{"formula": "HfZr2TiO8", "sg": "P2", "case": "+1.5% shear strain between [010] and [001]", "xc": "GLLB-SC", "electron effective mass m* [m_0]": 1.25}
{"formula": "ordered In₀.₅Ga₀.₅AlS₃", "sg": "R3, no. 146", "xc": "PBEsol", "electron effective mass m* [m_0]": 0.15}
{"formula": "O₆PbSr₂Ti", "sg": "P4/mmm, no. 123", "xc": "PBE", "electron effective mass m* [m_0]": 0.22}
{"formula": "O₂Si", "sg": "C2, no. 5", "case": "-0.75% biaxial strain parallel to (001)", "lab value": "O2Si (amorphous): electron mass = 0.5 m_e (film, tunnelling effective mass, thermally grown thin oxide, Fowler-Nordheim tunnelling)", "xc": "PBE", "electron effective mass m* [m_0]": 0.58}
{"formula": "LiOH", "sg": "P4/nmm", "xc": "r2SCAN", "electron effective mass m* [m_0]": 0.66}
{"formula": "ordered PbHf₀.₅Ti₀.₅S₃", "sg": "Amm2, no. 38", "xc": "rSCAN", "electron effective mass m* [m_0]": 0.50}
{"formula": "AuCu₅I₆", "sg": "P3m1, no. 156", "xc": "GFN1-xTB (tight binding)", "electron effective mass m* [m_0]": 0.23}
{"formula": "GeSi2N4", "sg": "P21/m", "case": "+1.6% biaxial strain in the (001) plane, other dimensions held", "xc": "PBE", "electron effective mass m* [m_0]": 0.40}
{"formula": "ordered In₀.₂Ga₀.₄Al₀.₄P", "sg": "Imm2, no. 44", "case": "-1.2% biaxial strain parallel to (010)", "xc": "revTPSS", "electron effective mass m* [m_0]": 0.35}
{"formula": "Na₅S₂Se₂Y", "sg": "P2₁, no. 4", "xc": "PBEsol", "electron effective mass m* [m_0]": 0.32}
{"formula": "Sr2AlTaO6", "sg": "P4/mmm", "case": "+1.5% biaxial strain in the (110) plane, other dimensions held", "xc": "PBEsol", "remark": "doubtful", "electron effective mass m* [m_0]": 0.41}
{"formula": "matlockite (ClFPb)", "case": "pressurized to 2 GPa", "xc": "revPBE", "electron effective mass m* [m_0]": 0.41}
{"formula": "ordered ScAl₀.₅Ga₀.₅O₃", "sg": "Cm, no. 8", "case": "pressurized to 8 GPa", "xc": "PBEsol", "electron effective mass m* [m_0]": 0.62}
{"formula": "Ca₃I₈Sn", "sg": "P3m1, no. 156", "xc": "optB88-vdW", "electron effective mass m* [m_0]": 0.46}
{"formula": "cubic BaZrO3", "sg": "Pm-3m", "case": "+1.5% biaxial strain in the (001) plane", "xc": "r2SCAN", "electron effective mass m* [m_0]": 0.52}
{"formula": "wurtzite CdS", "sg": "P63mc", "case": "-2.4% biaxial strain in the (11-20) plane", "lab value": "unstrained CdS (wurtzite, P63mc): electron mass = 0.21 m_e (300 K)", "xc": "LDA", "electron effective mass m* [m_0]": 0.11}